r2SCAN, by a search for non-collinear orders run on MgV3O9 (space group C2/c, no. 15) finished: total magnetic moment allowing for noncollinear order = 1.00 μB per formula unit